{"compound": "Pt2RhB", "space_group": "Pmmn, no. 59", "method": "GGA-PBEsol", "E_form [eV/atom]": -0.20}
{"compound": "La2PdZn", "space_group": "P21/m", "method": "rev-vdW-DF2", "remark": "doubtful: it includes the strain energy of another functional's geometry", "E_form [eV/atom]": -0.54}
{"compound": "Y5LaAsP5", "space_group": "P1, no. 1", "method": "GGA-PBEsol", "E_form [eV/atom]": -1.64}
{"compound": "GaPtCa", "space_group": "P-6m2, no. 187", "method": "GGA-PBEsol", "E_form [eV/atom]": -0.81}
{"compound": "BiIn2NaI6", "space_group": "R3, no. 146", "method": "r²SCAN", "E_form [eV/atom]": -0.83}
{"compound": "SnFe2U2", "space_group": "P4/mbm, no. 127", "method": "HSE", "remark": "doubtful: it includes the strain energy of another functional's geometry", "E_form [eV/atom]": 0.38}
{"compound": "HgAg7Pd6", "space_group": "C2, no. 5", "method": "WC", "remark": "doubtful: it includes the strain energy of another functional's geometry", "E_form [eV/atom]": -0.09}
{"compound": "WPdP2", "space_group": "P6_3/mmc, no. 194", "method": "PET-OMat-S (machine-learned potential)", "E_form [eV/atom]": -0.37}
{"compound": "CaRhP", "space_group": "I41md", "method": "GGA-PBEsol", "E_form [eV/atom]": -1.03}
{"compound": "MgK2H3F", "space_group": "Immm, no. 71", "method": "r²SCAN", "E_form [eV/atom]": -1.10}
{"compound": "La4PtNi3", "space_group": "Pmm2", "method": "r2SCAN+rVV10", "E_form [eV/atom]": -0.49}
{"compound": "GaAgSe2O8", "space_group": "C2/m, no. 12", "method": "SevenNet-l3i5 (machine-learned potential)", "E_form [eV/atom]": -0.78}